Computed values

[anisotropic Eliashberg theory in r²SCAN] Ti2TaWC4 in P2/m: anisotropic Eliashberg Tc (r2SCAN) = 11.4 K
[anisotropic Eliashberg theory in r²SCAN] Ti3TaS6 in R-3: anisotropic Eliashberg Tc (r2SCAN) = 7.7 K